1. Ti12RhGa3 (P4/mmm): r2SCAN n(Ga 4p) per atom summed over filled states 2.8, occupied Ga 4p band center relative to the Fermi level -2.59 eV
2. Ca5CuIn4 (P4/mmm): r2SCAN n(Cu 3d) per atom summed over filled states 9.9, occupied Cu 3d band center relative to the Fermi level -2.51 eV, n(In 5s) per atom summed over filled states 1.6, occupied In 5s band center relative to the Fermi level -5.31 eV, n(In 5p) per atom summed over filled states 2.8, occupied In 5p band center relative to the Fermi level -1.61 eV